{"formula": "CH3NC(CH2)NCH3(ads) → CH3NC(CH2)NCH2(ads) + H(ads) on the Ru(10-11) surface", "xc": "optB88-vdW//rev-vdW-DF2", "remark": "not checked against measurements", "ΔE_rxn (species adsorbed separately) [eV]": -0.15}